Simulation summary

* six-layer hexagonal BaO$_3$Ru: r2SCAN shear modulus 62 GPa, Young modulus 163 GPa